Computed values

At the r²SCAN level, the LiMgPd(001) surface (P4/nmm) shows a γ_surf of 0.38 J/m2. According to r²SCAN, the La2LuScO6(100) surface (C2/m) has a γ_surf of 1.26 J/m2.